Simulation summary

| Formula | Space group | Case | Theory | Remark | Result |
|---|---|---|---|---|---|
| α-quartz SiO2 | P3221 | P on Si's site next to interstitial H, charge 0, C1 symmetry, local vibrational mode: the 2nd highest of 6, a bend or wag of H across its bond to P | r2SCAN | - | Δω$_{harm}$ (¹⁶O → ¹⁸O at an O site 1.60 Å from the defect P) -4.2 1/cm |
| low-density a-InGaZnO$_4$ (ρ = 5.53 g/cm³) | - | O atom (bonded to 2 In and 1 Ga; 2.76 Å from the defect) at an O vacancy holding two H (charge 0; as two H on metals; the missing O was bonded to 3 In and 1 Ga; nearest metals Ga at 1.9 Å, In at 2.3 Å, In at 2.4 Å, In at 2.8 Å and In at 3.6 Å) | r2SCAN | not checked against measurements; a learned potential made the glass; includes a lasting rearrangement of the glass; with the core hole its sign may differ | initial-state oxygen 1s core-electron binding energy minus its mean value in the film without defects -0.22 eV; change in the atom's initial-state O 1s binding energy on introducing the defect 0.01 eV |
| Mo(110)-(2×1) with 0.5 ML of O in threefold hollow sites | - | O atom (bonded to C, and to 2 Mo of the surface) of intact adsorbed tricarbonyl(1,3-cyclohexadiene)ruthenium, 0.89 nm⁻² coverage | r2SCAN on r2SCAN+rVV10 geometries | at best metastable, as a reacted form is lower | Bader charge on O in the ground state -1.14 e; Bader charge on core-ionised O, counting the hole's positive charge -0.76 e; increase in the adsorbate's Bader electron population with the core hole (an overestimate of the charge transfer) 0.83 |
| dissociative ionization of gaseous CoH$_2$Cl by electron impact to give rearranged CoH$_2$⁺, neutral Cl and 2 outgoing electrons | - | - | r2SCAN-D4//ωB97X-D3(BJ) | not checked against measurements; a ground state's spin is unsure; a species has a lower, rearranged form | reaction threshold energy from thermochemistry at 0 K 10.39 eV |
| ordinary Si–Si bond in the vicinity of the Si(001)/Si$_4$O$_5$N$_2$ interface | - | 1.0 Å into the Si from interface 1, total charge +1, reaction: among the atoms of Si-H-Si, a step that breaks Si-H and Si-H and forms Si-Si and O-H | HISS | one path at one site in one model; a more direct path may be much lower; the products have a lower arrangement; not checked against measurements | reverse barrier 0.85 eV |
| wurtzite ZnO | P63mc | Cu on Zn's site next to a vacancy of O, charge +1, atom: O with 4 Zn at 1.90 to 2.01 Å, 3.2 Å from the defect | HSE06 ΔSCF on r2SCAN geometries | such values missed their lab check | binding-energy shift of the O 1s photoemission peak from its position in the defect-free material 0.69 eV |
| m-HfO$_2$(001) on a-SiO$_2$ | - | Hf atom (bonded to 7 O at 2.04 to 2.48 Å; 2.5 Å from the defect's centre; 1.5 Å into the monoclinic HfO2 from the interface) at an O vacancy (charge +2; 0.2 Å into the monoclinic HfO2 from the interface) in a stack | r2SCAN ΔSCF on HSE06 geometries | atoms' shifts narrowly missed their lab check; one small model of the interface; includes a wider rearrangement of the stack; atoms move off their sites; the defect has rebonded away from its first site; not converged with the cell's size; the frozen core made Hf's shifts 21% too large in test molecules | Hf 4f BE shift vs. the mean BE inside defect-free m-HfO$_2$ 1.00 eV |
| the gas-phase protolysis MoO2Cl2 + HI → MoO2ClI + HCl | - | - | ωB97X-D3(BJ) | - | ΔS‡(298 K, 1 bar) relative to separated reactants on the singlet surface -144.7 J/(mol K); ZPE correction to the singlet barrier height measured from the isolated reactants -2.2 kJ/mol |
| N interstitial in an electrode/dielectric/electrode stack of amorphous HfO$_2$ between Ti$_3$AlC(001) | - | in the outermost electrode plane at interface 1, 7.2×10¹³ cm⁻² | LAK | one site in one model | Bader effective charge of the N atom (negative = electrons gained) -2.18 e |
| subsurface interstitial O under the Ni/Si-terminated NiSi(111) surface | - | axes b < a < c, the most weakly bound atom of an adsorbed layer of 10.4 O atoms/nm² (8 per cell), with the others left on the surface, most stable site 2.15 to 4.3 Å deep | rev-vdW-DF2 | the layer reconstructs the surface, and other reconstructions may be lower | maximum host-atom displacement induced by all O atoms in the cell 2.01 angstrom; host-lattice strain energy per cell due to all O atoms 6.26 eV |
| Nb | No. 229 | substitutional V on the Nb site at the maximum of the generalized stacking fault energy (GSFE) curve for 1/2[1-11] slip on the (110) plane | PBEsol on r2SCAN geometries | not checked against measurements; this method finds another magnetic state | segregation energy at the site closest to the fault plane (negative = bound) -0.024 eV; segregation energy at the lowest-energy site near the fault (negative = bound) -0.021 eV |
| an antiparallel bilayer of ZrS2 on H-MoTe2 in AbA BaC stacking | - | sites lettered from the bottom, anions in capitals, strained to a common lattice | HSE06 on r2SCAN+rVV10 geometries | not checked against measurements | computed E$_{gap}$ 0.15 eV |